DFT results

Q: What does DFT-r2SCAN give for substitutional Mn on the Sc site (site 2 of 2) in ordered ScAuSn$_{0.5}$Ge$_{0.5}$ (space group P-4m2, no. 115) (substituted fraction x = 1/8) (remark: doubtful: the moment doesn't fit the electron count, so bands are partly filled on this k-mesh)?
A: The net μ$_{spin}$ per cell is 4.222 μB and the maximum site-projected spin moment is 4.285 μB.

Q: What does HSE06@PBE give for a (11-20) slab of lanthanum yttriate (LaYO$_{3}$) (space group P-3m1, no. 164) (7.5 Å thick)?
A: The EA is 1.09 eV.

Q: What does PET-OMAD-S (machine-learned potential) give for Sc$_{3}$InGa$_{2}$N$_{6}$ (space group C2/m, no. 12)?
A: The average volume per atom is 10.8 Å³/atom.

Task: estimate the DFT-HSE06 result for a two-dimensional crystal of ordered ZrSe$_{1.5}$S$_{0.5}$ (space group Cm, no. 8) (number of layers: 1).
Answer: computed E$_{gap}$ 1.11 eV